Calculated properties

Calculations on WOCl4(ads) on bare α-phase Al2O3(0001) (coverage 0.73 per nm², intact) with r2SCAN+rVV10 (remark: partly dissociated, with a bond stretched by over 18%; at best metastable, as a reacted form is lower in r2SCAN+rVV10; a bond of the surface opens) yield a shortest bond from adsorbate Cl to surface Al of 2.21 Å, a shortest bond from adsorbate O to surface Al of 1.91 Å, a shortest bond from adsorbate W to surface O of 1.81 Å, a largest change in W-Cl bond length on adsorption of 0.480 Å and a largest change in W-O bond length on adsorption of 0.068 Å.